Simulation summary

Compound & System & Theory & Remark & Result \\
\hline
cubic O$_{3}$Y$_{2}$ & substitutional Hf on the Y site, in its lowest form at each charge & DFT (r2SCAN) & not checked against measurements & lowest principal value of the elastic dipole (positive if it expands the crystal) (charge -1, Fermi level at the valence band top) -4.9 eV; middle principal value of the elastic dipole (positive if it expands the crystal) (charge -1, Fermi level at the valence band top) -0.1 eV; highest principal value of the elastic dipole (positive if it expands the crystal) (charge -1, Fermi level at the valence band top) 2.2 eV \\
amorphous 2:1:1 indium-gallium-zinc oxide & In atom (neighbours O at 2.00, 2.03, 2.09 and 2.12 Å; nearest metal In at 3.16 Å; 2.61 Å from the defect) at an O vacancy (charge +2; the missing O was bonded to 3 In and 1 Zn; nearest metals In at 2.4 Å, Zn at 2.5 Å, In at 2.6 Å, In at 2.6 Å and In at 3.4 Å) & DFT (r2SCAN) & such values missed their lab check, which had only other elements; a learned potential made the glass & quadrupole coupling C_Q of ¹¹⁵In 465 MHz; field-gradient asymmetry η 0.47 \\
reaction Mo(N(CH3)2)2* + O* → Mo(CH3NCH2)(N(CH3)2)* + OH* on Mo(110) & - & optB88-vdW//rev-vdW-DF2 & the same calculation in rev-vdW-DF2 missed its lab check & activation barrier from the separately adsorbed reactants 1.65 eV \\
process e⁻ + RhO(OH) → RhO + OH⁻ (dissociative attachment, gas phase) & - & r2SCAN-D4//ωB97X-D3(BJ) & not checked against measurements & thermochemical threshold energy at 0 K 1.67 eV \\